First-principles data

PBEsol run on Pd3Sn (Fm-3m, #225) (remark: doubtful: the cell is unstable against strain in DFT) finished: elastic stiffness constant C11 = 165.8 GPa, elastic stiffness constant C12 = 186.4 GPa, elastic stiffness constant C44 = 88.80 GPa
MEAM (force field) run on MnNi3Co (I4mm, #107) finished: elastic stiffness constant C11 = 75.52 GPa, elastic stiffness constant C12 = 258.7 GPa, elastic stiffness constant C13 = 160.6 GPa, elastic stiffness constant C33 = 241.5 GPa, elastic stiffness constant C44 = 92.66 GPa
PBEsol+U run on LiAlS2 (R-3m) (remark: doubtful: the cell is unstable against strain in DFT) finished: elastic stiffness constant C11 = 112.4 GPa, elastic stiffness constant C12 = 30.30 GPa, elastic stiffness constant C13 = 19.69 GPa, elastic stiffness constant C33 = 186.9 GPa, elastic stiffness constant C44 = -17.43 GPa
r2SCAN run on Ta4PdCu (P4/mmm, #123) (remark: doubtful: the cell is unstable against strain in DFT) finished: elastic stiffness constant C11 = 296.9 GPa, elastic stiffness constant C12 = 169.0 GPa, elastic stiffness constant C13 = 144.9 GPa, elastic stiffness constant C33 = 310.4 GPa, elastic stiffness constant C44 = 64.35 GPa
PET-MAD-S 1.6 (machine-learned potential) run on Zn3PdGa3Sn2 (P-62m, #189) (remark: doubtful: it relaxed to a cell whose proportions differ from the given one's by over 8%) finished: elastic stiffness constant C11 = 65.65 GPa, elastic stiffness constant C12 = 78.73 GPa, elastic stiffness constant C13 = 56.91 GPa, elastic stiffness constant C33 = 61.88 GPa, elastic stiffness constant C44 = 1.45 GPa
PBEsol run on NaUSe4 (R-3m, #166) (remark: doubtful: the cell is unstable against strain in DFT) finished: elastic stiffness constant C11 = 52.62 GPa, elastic stiffness constant C12 = 49.92 GPa, elastic stiffness constant C13 = 28.92 GPa, elastic stiffness constant C33 = 32.41 GPa, elastic stiffness constant C44 = -9.35 GPa